DFT results

When Cu23O12 [P-3m1] is calculated with r2SCAN meta-GGA, the E_form is -0.5 eV per atom.